Simulation summary

## W2Sn3S5Se5 [P3m1]
DFT (LDA) results
electronic density of states near the Fermi level (within about 0.4 eV): 0.306 states/eV per atom

## AgCuAu2Sn2 [Cmcm], (001)-plane biaxial strain: -1.2%
DFT-r2SCAN results
electronic density of states near the Fermi level (within about 0.4 eV): 0.292 states/eV per atom
average in-plane stress (tensile positive): -2.054 GPa

## NbW3S8 [Pmm2]
vdW-DF-C09 results
remark: doubtful
electronic density of states near the Fermi level (within about 0.4 eV): 0.230 states/eV per atom

## Ti4S5Se3 [P3m1], P3m1 ordering, 10% unlike pairs
rev-vdW-DF2 results
electronic density of states near the Fermi level (within about 0.4 eV): 0.417 states/eV per atom

## In5Al2N5Sb2 [R3m]
TPSS results
electronic density of states near the Fermi level (within about 0.4 eV): 0.185 states/eV per atom

## NbMo2WSe8 [Pmm2]
GFN1-xTB (tight binding) results
electronic density of states near the Fermi level (within about 0.4 eV): 0.389 states/eV per atom

## FePt2Ni9 [P4/mmm], uniaxial ε_[001] = +2%, ε⊥ = 0
DFT-PBEsol results
electronic density of states near the Fermi level (within about 0.4 eV): 1.319 states/eV per atom
spin polarization ratio near the Fermi energy: -56.73 %
largest atomic spin magnetic moment: 2.880 μ_B

## InB5N4P2 [Amm2], at 4.5 GPa
PBE+D3 results
electronic density of states near the Fermi level (within about 0.4 eV): 0.072 states/eV per atom

## HfZr2NbSe8 [R3m], at 4 gigapascals
DFT-PBEsol results
electronic density of states near the Fermi level (within about 0.4 eV): 0.423 states/eV per atom

## Ca3Zn4As4 [Immm], at 10 GPa
DFT-PBEsol results
electronic density of states near the Fermi level (within about 0.4 eV): 0.170 states/eV per atom

## Nb4RuAlC2 [P-3m1]
LAK results
electronic density of states near the Fermi level (within about 0.4 eV): 0.463 states/eV per atom

## Ag9InGaBi [P3m1]
PW91 results
electronic density of states near the Fermi level (within about 0.4 eV): 0.333 states/eV per atom